Calculated properties

[HSE] silicon vacancy close to the Si(001)/Si2N2O interface, 0.9 Å into Si from interface 1, site bonded to 2 N and 2 Si (remark: one site in one model; a nearby site is lower; a lower state of another sort isn't counted; includes a wider rearrangement of the stack; the carrier is trapped on other atoms nearby; its rebonding leaves an atom further out short of a bond; this method missed its lab check): E − E_v of Si for the vertical +1 → 0 transition = 0.63 eV, energy gained by relaxing the defect in charge state 0 from the geometry of charge state +1 = 0.20 eV, E − E_v of Si for the vertical 0 → +1 transition = 0.24 eV, energy gained by relaxing the defect in charge state +1 from the geometry of charge state 0 = 0.18 eV, mass-weighted displacement ΔQ between charge states +1 and 0 = 1.6 amu^½ Å
[HSE] N on O's site near the interface of SiO2 on Si(001), 1.3 Å from interface 2 in a-SiO2, coordinated by 2 Si (remark: one site in one model; one charge is only metastable; includes a wider rearrangement of the stack; this method missed its lab check; includes rebonding): E − E_v of Si for the vertical +1 → 0 transition = 1.03 eV, energy gained by relaxing the defect in charge state 0 from the geometry of charge state +1 = 1.39 eV, mass-weighted displacement ΔQ between charge states +1 and 0 = 20.0 amu^½ Å